We ran revPBE on neutral interstitial lithium (Li_i) in rutile TiO2 (24 atoms per supercell) (remark: doubtful) and found that its total spin moment m_s of the cell is 0.371 Bohr magnetons and its largest single-site spin moment (m_max) is 0.055 Bohr magnetons.
We ran r2SCAN+rVV10 on neutral antisite molybdenum on the tellurium sublattice (Mo_Te) in ordered MoS1.5Te0.5 [P3m1] (24 atoms per supercell) and found that its total spin moment m_s of the cell is 1.999 Bohr magnetons and its largest single-site spin moment (m_max) is 1.854 Bohr magnetons.
When Mg4SnGeSi2N8 [P1] is calculated with PBEsol, the average volume per atom is 12 A^3/atom.
We ran PBE+D4 on the (11-20) surface of InAlN2 [P3m1] (9.9 Å film) and found that its valence band maximum below the vacuum level is 5.3 eV.